First-principles data

At the RPBE//rev-vdW-DF2 level, PhEt adsorbed on Mo(111) (PhEt: ethylbenzene) (remark: the same calculation in rev-vdW-DF2 missed its lab check) shows an E_ads (negative if bound) of -0.08 eV and a formation energy ΔE_f with respect to gaseous CH4 and H2 of 8.40 eV.
According to HSE06 ΔSCF on r2SCAN geometries, an O atom (neighbours Ga at 1.86 Å (which has 4 O), Zn at 1.95 Å (4 O), In at 2.11 Å (5 O)) in low-density a-InGaZnO4 (ρ = 5.24 g/cm³) (defect-free, quenched sample 1) (remark: not checked against measurements; a learned potential made the glass) has a core-electron binding energy shift ΔCEBE of O 1s from the O mean in the defect-free film of -0.17 eV.
At the r2SCAN on r2SCAN+rVV10 geometries level, an O atom (in ClMoO2; bonded to Mo; accepting an H bond from O; one of 2 alike) of the adsorbed product of the step O-H* + MoO2Cl2 → O-MoO2Cl* + HCl on hydroxylated MgO(111), with 13.1 bridging OH per nm² (coverage 1.09 per nm²) (remark: the product may have lower forms) shows a Bader charge on O in the ground state of -0.85 e.
According to DD-RSH-CAM, interstitial H in GeSi3 in P-4m2 (an ordered alloy) has a d_NN(H–Si) at q = +1 of 1.59 Å and a d_NN(H–Si) at q = -1 of 1.67 Å.